Computed values

crystal; method; remark; Ea from the adsorbed reactant [eV]
decomposition of surface-bound CH2CH to surface-bound CH2C and hydrogen adatom on Ru(10-15); optB88-vdW//rev-vdW-DF2; the same calculation in rev-vdW-DF2 missed its lab check; 0.22